First-principles data

We ran r2SCAN+rVV10, from the Fermi surface on Zr2S3 (space group R-3m) and found that its mean free-carrier plasma frequency ω_pl is 2.97 eV.

When Sc3TeSe (space group P21/m) is calculated with r2SCAN, from the Fermi surface, the mean free-carrier plasma frequency ω_pl is 2.05 eV.